DFT results

Compound; Symmetry; Method; Remark; Result
Cd2SeS; P3m1; r²SCAN+rVV10; -; "flatness of the crystal's equilibrium form 1; dominant facet family's share of the equilibrium crystal shape (ECS) area 34 %; mean specific surface energy of the Wulff polyhedron 0.55 J m⁻²"
Sn3GeTe4; R3m; r²SCAN+rVV10; -; flatness of the crystal's equilibrium form 1.04
triclinic Bi₂₅O₃₈; No. 1; r²SCAN+rVV10; with most of the surface rearranged; "flatness of the crystal's equilibrium form 1.05; dominant facet family's share of the equilibrium crystal shape (ECS) area 12 %"
trigonal CdSb₂; No. 164; r²SCAN+rVV10; -; "flatness of the crystal's equilibrium form 1; dominant facet family's share of the equilibrium crystal shape (ECS) area 40 %; mean specific surface energy of the Wulff polyhedron 0.46 J m⁻²; 5 nm particle formation energy 0.156 eV atom⁻¹"
trigonal Hg₅TeS₄; No. 156; r²SCAN+rVV10; with most of the surface rearranged; "flatness of the crystal's equilibrium form 1; mean specific surface energy of the Wulff polyhedron 0.277 J m⁻²"
monoclinic KNaZnP₂O₇; No. 14; r2SCAN; -; "flatness of the crystal's equilibrium form 1.15; dominant facet family's share of the equilibrium crystal shape (ECS) area 40 %; mean specific surface energy of the Wulff polyhedron 0.547 J m⁻²; 5 nm particle formation energy -2.301 eV atom⁻¹"
HgZnS2; R3m; r²SCAN+rVV10; -; "flatness of the crystal's equilibrium form 1; mean specific surface energy of the Wulff polyhedron 0.46 J m⁻²"
monoclinic SrZrGe₂O₇; No. 5; r2SCAN; with most of the surface rearranged; flatness of the crystal's equilibrium form 1.07